- 4H-SiC, B at the C position (B_C), 4H structure, k site of the C sublattice, charge-neutral defect, 1 unpaired spin, mean over crystal directions: r2SCAN + T-matrix and Boltzmann transport (remark: this method missed its lab check; leaves out scattering by the defect's spin or reorientation; rough, as its electronic state depends on the k-points; the force constants are rough) lattice heat conductivity for 1 × 10¹⁷ defects per cubic centimetre at 300 K 428 W m-1 K-1, phononic thermal conductivity at 300 K with 1 × 10¹⁸ defects per cubic centimeter 421 W m-1 K-1, lattice thermal conductivity at 300 K for a defect concentration of 1 × 10¹⁹ cm⁻³ 368 W m-1 K-1, lattice heat conductivity for 1 × 10²⁰ defects per cubic centimetre at 300 K 213 W m-1 K-1